First-principles data

Crystal & Symmetry & System & Functional & Substitution energy [eV] \\
\hline
orthorhombic Sr₂CaNAs & Imma & point defect C(As), 1-in-6 replacement & PET-OMat-S (machine-learned potential) & 5.64 \\